* Sr2InAl3 in Cm: r2SCAN meta-GGA nearest neighbours (Al–Al) 2.74 Å, nearest neighbours (In–Al) 2.87 Å, nearest neighbours (Sr–Al) 3.27 Å, nearest neighbours (Sr–In) 3.31 Å
* CaPd2In7 in I4/mmm: r2SCAN meta-GGA nearest neighbours (Pd–In) 2.74 Å, nearest neighbours (In–In) 3.11 Å, nearest neighbours (Ca–In) 3.26 Å